{"formula": "low-density a-InGaZnO4 model with ρ = 4.75 g·cm⁻³", "case": "O atom (bonded to 3 In and 1 Ga; to 2 In and 1 Ga without the defect; 2.83 Å from the defect) at interstitial H (charge -1; as H on metal; nearest metals In at 1.7 Å, Zn at 3.2 Å, Ga at 3.4 Å, Ga at 3.7 Å and Zn at 3.8 Å)", "xc": "DFT (r2SCAN)", "remark": "not checked against measurements; a learned potential made the glass; usually not the lowest form at this charge; without the cell's charged background, about 0.2 eV higher per unit of positive charge; with the core hole its sign may differ", "initial-state O 1s binding-energy shift (relative to its element's mean in the defect-free film) [eV]": -0.19, "initial-state O 1s binding-energy shift (relative to the same atom without the defect) [eV]": -0.31}
{"formula": "amorphous indium zinc oxide with an atomic In:Zn ratio of 1:1", "case": "O atom (bonded to 3 In and 1 Zn; 3.30 Å from the defect) at interstitial H (charge +1; as a hydroxyl; nearest metals In at 2.5 Å, In at 2.7 Å, In at 2.7 Å, Zn at 2.8 Å and Zn at 2.9 Å)", "xc": "DFT (r2SCAN)", "remark": "not checked against measurements; a learned potential made the glass; includes a lasting rearrangement of the glass; without the cell's charged background, about 0.2 eV higher per unit of positive charge; with the core hole its sign may differ", "initial-state O 1s binding-energy shift (relative to its element's mean in the defect-free film) [eV]": 0.48, "initial-state O 1s binding-energy shift (relative to the same atom without the defect) [eV]": -0.11}
{"formula": "amorphous indium zinc oxide with an atomic In:Zn ratio of 1:3", "case": "O atom (bonded to 3 Zn; to 4 Zn without the defect; 1.62 Å from the defect) at an O vacancy holding two H (charge +2; as one H on metal and a hydroxyl; the missing O was bonded to 1 In and 3 Zn; nearest metals Zn at 1.9 Å, Zn at 1.9 Å, In at 2.4 Å, Zn at 2.5 Å and Zn at 3.0 Å)", "xc": "DFT (r2SCAN)", "remark": "not checked against measurements; a learned potential made the glass; without the cell's charged background, about 0.2 eV higher per unit of positive charge; with the core hole its sign may differ", "initial-state O 1s binding-energy shift (relative to its element's mean in the defect-free film) [eV]": -0.10, "initial-state O 1s binding-energy shift (relative to the same atom without the defect) [eV]": -0.03}
{"formula": "amorphous In-Ga-Zn-O (In:Ga:Zn = 3:1:2)", "case": "O atom (bonded to 1 In and 2 Zn; 3.61 Å from the defect) at interstitial H (charge -1; as a hydroxyl; nearest metals Zn at 2.4 Å, Zn at 2.4 Å, Zn at 2.5 Å, In at 2.8 Å and In at 2.9 Å)", "xc": "DFT (r2SCAN)", "remark": "not checked against measurements; a learned potential made the glass; metals trap two of the electrons, and in HSE06 such forms are almost never as stable as charge +1; without the cell's charged background, about 0.2 eV higher per unit of positive charge; with the core hole its sign may differ", "initial-state O 1s binding-energy shift (relative to its element's mean in the defect-free film) [eV]": -0.73, "initial-state O 1s binding-energy shift (relative to the same atom without the defect) [eV]": -0.04}